Formula	Symmetry	Method	Magnetic moment [μB/atom]
rhombohedral NbCuO3	R3c	DFT-r2SCAN	0.00
NiPtAl3	P-3m1	DFT-r2SCAN	0.00
orthorhombic Ir2OsCoRe4	Amm2	DFT-r2SCAN	0.00
hexagonal Zr2As	P6_3/mmc	DFT-r2SCAN	0.12
monoclinic NaMnSO4F	C2/c	DFT-r2SCAN	0.00
Rb2TlPdCl5	P4/nmm	DFT-r2SCAN	0.00
hexagonal CrW2B6	P6/mmm	DFT-r2SCAN	0.00
hexagonal Fe6Si2P	P-62m	DFT-PBE	1.25
rhombohedral CsP2	R-3m	DFT-r2SCAN	0.11
rhombohedral FeLiF6	R-3	DFT-PBE	0.00
cubic BiEuBa2O6	Fm-3m	r²SCAN+rVV10	0.60
rhombohedral KOH (potassium hydroxide)	R3m	r²SCAN+rVV10	0.00
PbCO3	R3m	DFT-r2SCAN	0.00
orthorhombic Au2KRbTe2	Pmma	DFT-r2SCAN	0.00
CsZnNiF6	Imma	DFT-r2SCAN	0.00
BaPbUO6	P4/nmm	DFT-r2SCAN	0.00
CaCuF4	I4/mcm	r²SCAN+rVV10	0.00
orthorhombic VNaCs2S4	Fddd	DFT-PBE	0.00
orthorhombic Cu2Cs7Cl11	Pmm2	r²SCAN+rVV10	0.00
rhombohedral WOsLiO6	R3	r²SCAN+rVV10	0.00
trigonal TiNi (nitinol)	P31m	DFT-r2SCAN	0.20
K3Mo2Br9	P63/m	r²SCAN+rVV10	0.00
KCuTiSe3	Cmcm	DFT-r2SCAN	0.00
NbZn3Ga3	R-3m	DFT-r2SCAN	0.00
monoclinic Mo2NiO7	C2	r²SCAN+U	0.00
RbCuSe	P4/nmm	DFT-r2SCAN	0.00
rhombohedral GaIn4AuNi2	R-3m	DFT-r2SCAN	0.00
tetragonal Co2Fe6C	I4/mmm	DFT-r2SCAN	2.16
TlAgCu2S2	C2/m	r²SCAN+rVV10	0.00
hexagonal Zn3Rh2Ca	P6/mmm	DFT-r2SCAN	0.00
orthorhombic VMn2O4	Cmc2_1	DFT-r2SCAN	0.00
rhombohedral GdBrF	R3m	r²SCAN+rVV10	2.67